| compound | functional | remark | result |
|---|---|---|---|
| interstitial F in amorphous Ga-Zn-O with an Ga/Zn atomic ratio of 1/1 | HISS | a learned potential made the glass; not checked against measurements; a lower hop is often missed; one hop doesn't show how mobile it is | standard deviation over sites of the lowest single-hop barrier (charge -1, F moves to another place) 0.53 eV |
| single hydrogen atom at an oxygen vacancy site in amorphous In-Ga-Mg oxide, cation ratio In:Ga:Mg = 1:1:1 | DD-PBE0 | a learned potential made the glass; not checked against measurements | standard deviation over sites of the lowest single-hop barrier (charge +1, from H on metal to a hydroxyl) 0.31 eV; standard deviation over sites of the lowest single-hop barrier (charge +1, H moves among the metals) 0.66 eV |
| an O vacancy in amorphous Ga-Zn oxide (Ga:Zn = 1:5) | DD-PBE0 | a learned potential made the glass; not checked against measurements; in r2SCAN it would probably ionise first at most sites; a larger cell would probably lower r2SCAN's barrier at most sites | standard deviation over sites of the lowest single-hop barrier (charge 0, the vacancy moves) 0.51 eV |
| interstitial Cl in amorphous In-Zn-O with an In/Zn atomic ratio of 1/2 | HSE06 (relaxed in HSE06) | a learned potential made the glass; not checked against measurements; a lower hop is often missed; one hop doesn't show how mobile it is; the sites that gave a value needn't be typical | standard deviation over sites of the lowest single-hop barrier (charge -1, Cl moves to another place) 0.23 eV |
| interstitial H in amorphous In-Si-O with an In/Si atomic ratio of 14/1 | DD-PBE0 | a learned potential made the glass; not checked against measurements | standard deviation over sites of the lowest single-hop barrier (charge +1, the proton moves to another O) 0.14 eV |
| O vacancy with one H inside, in amorphous SnZnO (cation ratio Sn:Zn = 1:2) | r²SCAN | a learned potential made the glass; not checked against measurements | standard deviation over sites of the lowest single-hop barrier (charge +1, from H on metal to a hydroxyl) 0.19 eV; standard deviation over sites of the lowest single-hop barrier (charge +1, H moves among the metals) 0.58 eV |
| interstitial O in amorphous In-Ga-Zn oxide (In:Ga:Zn = 1:3:2) | HSE06 (relaxed in HSE06) | a learned potential made the glass; not checked against measurements; it may sooner change its charge at some sites; a lower hop is often missed | standard deviation over sites of the lowest single-hop barrier (charge -2, the spare oxide ion moves on) 0.46 eV |
| O vacancy with one H inside, in amorphous InGaO (cation ratio In:Ga = 2:1) | HSE06 | a learned potential made the glass; not checked against measurements; in r2SCAN it would probably ionise first at some sites | standard deviation over sites of the lowest single-hop barrier (charge +1, from H on metal to a hydroxyl) 0.40 eV |
| Cl on O's site in amorphous In-Ga-Zn oxide (In:Ga:Zn = 2:1:2) | HSE06 (relaxed in HSE06) | a learned potential made the glass; not checked against measurements; a lower hop is often missed; one hop doesn't show how mobile it is; the sites that gave a value needn't be typical | standard deviation over sites of the lowest single-hop barrier (charge +1, Cl moves to another place) 0.53 eV |
| Cl interstitial in amorphous In2O3 | HSE06 (relaxed in HSE06) | a learned potential made the glass; not checked against measurements; a lower hop is often missed; one hop doesn't show how mobile it is | standard deviation over sites of the lowest single-hop barrier (charge -1, Cl moves to another place) 0.59 eV |
| O interstitial in amorphous In-Ga-Zn-O (In:Ga:Zn = 3:2:1) | HSE06 (relaxed in HSE06) | a learned potential made the glass; not checked against measurements; it may sooner change its charge at most sites; a lower hop is often missed | standard deviation over sites of the lowest single-hop barrier (charge 0, the O-O bond passes to another pair of O) 0.29 eV |
| O interstitial in amorphous In-Ga-Zn-O (In:Ga:Zn = 4:2:3) | r²SCAN | a learned potential made the glass; not checked against measurements; it may sooner change its charge at some sites; a lower hop is often missed; the sites that gave a value needn't be typical | standard deviation over sites of the lowest single-hop barrier (charge -2, the spare oxide ion moves on) 0.32 eV |